Calculated properties

We ran DFT-r2SCAN on monoclinic CsKO (No. 12) (remark: doubtful: it relaxed to a cell whose proportions differ from the given one's by over 8%) and found that its hole conductivity effective mass (directional harmonic mean) is 4.283 mₑ, its G_Hill is 4.49 GPa, its VRH-averaged elastic modulus E is 11.37 GPa, its Poisson's ratio (Hill) is 0.268 and its longitudinal acoustic velocity (polycrystalline average) is 2.021 km s⁻¹.
When a neutral vacant O site (Va_O) (site 1 of 4) in monoclinic MgV2P2O10 (No. 12) (30 atoms per supercell) is calculated with r2SCAN0, the computed HOMO-LUMO energy gap ΔE_HL is 1.429 eV, the total spin moment m_s of the cell is 6 Bohr magnetons and the largest on-site spin moment is 2.640 Bohr magnetons.
When Ge on the Ga site (GeGa) in monoclinic BaSbGaS4 (No. 11) (1 out of 4) is calculated with PET-OMat-S (machine-learned potential), the ΔE_sub is 1.4 eV.
When a (110)-oriented surface of orthorhombic K3NbSe2Te2 (No. 42) (d_slab = 16.2 Å) is calculated with DFT-HSE06, the computed band-gap energy is 2.1 eV.